## [Sc(H2O)7]³⁺(aq), capped octahedral, singlet
ωB97M-V/SMD//B3LYP-D4 with no outer waters results
lowest Wiberg bond order from Sc to water: 0.33
highest Wiberg bond order from Sc to water: 0.38